- MoRu3 in P63/mmc: r²SCAN mean linear thermal expansivity at 100 K 4.2 10⁻⁶/K, mean linear thermal expansivity at 200 K 6.3 10⁻⁶/K, mean linear thermal expansivity at room temperature 6.9 10⁻⁶/K, mean linear thermal expansivity at 400 K 7.1 10⁻⁶/K, mean linear thermal expansivity at 500 K 7.2 10⁻⁶/K, mean linear thermal expansivity at 700 K 7.4 10⁻⁶/K
- La2SiO5 in C2/c: r²SCAN mean linear thermal expansivity at 100 K 4.2 10⁻⁶/K, mean linear thermal expansivity at 200 K 6.7 10⁻⁶/K, mean linear thermal expansivity at room temperature 7.8 10⁻⁶/K, mean linear thermal expansivity at 400 K 8.4 10⁻⁶/K, mean linear thermal expansivity at 500 K 8.8 10⁻⁶/K, mean linear thermal expansivity at 700 K 9.2 10⁻⁶/K
- Si5O(PO4)6 in R-3: r²SCAN mean linear thermal expansivity at 1000 K 6.4 10⁻⁶/K, mean linear thermal expansivity at 1300 K 6.6 10⁻⁶/K
- LaVO4 in P21/c: r²SCAN mean linear thermal expansivity at 1000 K 9.5 10⁻⁶/K, mean linear thermal expansivity at 1300 K 9.6 10⁻⁶/K